Computed values

Within LAK on r²SCAN geometries, an O atom (bonded to 3 Ga at 1.89 to 1.92 Å) in low-density amorphous structure of InGaZnO$_4$ at 4.75 grams per cubic centimetre (non-defective cell, melt-quench realization 8) (remark: such values missed their lab check; a learned potential made the glass) is found to have a ¹⁷O C_Q of 6.01 MHz.